Formula; Case; Functional; Remark; Areal number density of film H to electrode Si contacts [per nm²]; Shortest H(film)–Si(electrode) distance [Å]; Mean interfacial bond length between film H and electrode Si [Å]; Areal number density of film O to electrode Si contacts [per nm²]; Shortest O(film)–Si(electrode) distance [Å]; Mean interfacial bond length between film O and electrode Si [Å]
a shorted capacitor of polar (Pca21) Hf0.5Zr0.5O2 (001) between Si-ended CoSi2(001) electrodes; 8 cation planes thick, ordered alloy, fluorite-type CoSi2 strained to fit the film, abrupt single-domain model, polarization counted from cubic fluorite, with 1/2 H added for each outermost cation at its top interface, polarized toward the top interface, at the interface that the polarization points toward; r2SCAN+rVV10; "not checked against measurements; the electrode is strained by up to 5.1%"; 3.8; 1.59; 1.59; 7.6; 1.74; 1.74